First-principles data

r2SCAN+rVV10 predicts that tetragonal Sr4Bi2O [No. 107] has a single-axis rms displacement u_rms (Sr, 298 K) of 0.112 Å, a single-axis rms displacement u_rms (Bi, 298 K) of 0.103 Å and a single-axis rms displacement u_rms (O, 298 K) of 0.160 Å. r2SCAN gives B2O3-II (at 600 kelvin) a frequency ω at which the normalized cumulative κL reaches 50% of 190 1/cm and a frequency ω at which the normalized cumulative κL reaches 90% of 481 1/cm.